Simulation summary

PBEsol at r2SCAN's lattice run on beta-gallium oxide (space group C2/m, #12), Zn-for-Ga substitution complexed with a C-for-O substitution, defect charge +3, Ga site with CN = 4 and O site with CN = 3, C1 point symmetry finished: average C–O bond length over 3 bonds to the defect C = 1.295 Å
PBEsol at r2SCAN's lattice run on alpha-alumina, Ga-for-Al substitution complexed with a C-for-Al substitution, defect charge +1, C1 point symmetry finished: average C–O bond length over 3 bonds to the defect C = 1.301 Å
r2SCAN meta-GGA run on alpha-quartz silica, Na at an interstitial site complexed with a C-for-Si substitution, defect charge +1, C1 point symmetry finished: average C–O bond length over 3 bonds to the defect C = 1.382 Å, net spin magnetic moment = 0 μB